Formula	Space group	Functional	Magnetization M [Bohr magnetons per atom]
NbI3Br2	P63/mmc	optB86b-vdW	0.00
Au₄Mg	I4/m	DFT (PBE)	0.00
HgSrCl₄	I4₁/a	r2SCAN+rVV10	0.00
PCl₆I	P4̄2₁m	r2SCAN+D4	0.00
InPt₂Eu	Cmcm	DFT (PBE)	0.00
CrKBr₂F₂	P6̄2m	r2SCAN+U	0.00
CdCu₂Ca₅	I4/mcm	DFT (PBE)	0.00
Lu3Bi2Zr3O8	P4/mmm	r2SCAN meta-GGA	0.00
B11 AuTi	-	DFT (PBE)	0.00
quartz-type BPO4	P3121	DFT (PBE)	0.00
CrTlI₃	C2/c	r2SCAN meta-GGA	0.00
ZnHfS3	P3m1	r2SCAN+rVV10	0.00
vacancy-ordered double perovskite cesium tin(IV) chloride	-	DFT (PBE)	0.00
Cd₂PdCa₅	Fmmm	r2SCAN meta-GGA	0.00
Zr₅Ca₄Te₄O₂₆	C2	r2SCAN meta-GGA	0.00
TiCu₄Se₄	P4̄3m	DFT (PBE)	0.00
FeSrH₈	P4₂/nmc	DFT (PBE)	0.00
Ru₄MnTiSb₂	P4/mmm	r2SCAN+rVV10	0.62
P₂SeS₂	Cm	r2SCAN meta-GGA	0.00
Cu₂CaH₂	P6/mmm	r2SCAN meta-GGA	0.00
SnCl₂F₂ (tin dichloride difluoride)	Cmce	r2SCAN+rVV10	0.00
BaTe (barium telluride)	F4̄3m	r2SCAN+rVV10	0.00
LiGaS₂ (lithium gallium sulfide)	I4̄2d	r2SCAN meta-GGA	0.00
PtLi₄As₂	Pnnm	r2SCAN meta-GGA	0.00
Cr₂Mn₃S₈	Imm2	r2SCAN+rVV10	0.54
Sn₂AgGd	P4/mmm	r2SCAN meta-GGA	0.00
I-copper tungsten selenide	-	r2SCAN meta-GGA	0.00
Fe₃Ta	P4̄m2	r2SCAN meta-GGA	1.65
ordered Cs₀.₇₅Li₀.₂₅Sn	P1̄	r2SCAN meta-GGA	0.00
AlAgP₂Se₆	P2/c	r2SCAN+rVV10	0.00
AlSbO3	P-31c	r2SCAN+rVV10	0.00
SrLiSbF₆	Pmn2₁	r2SCAN+rVV10	0.00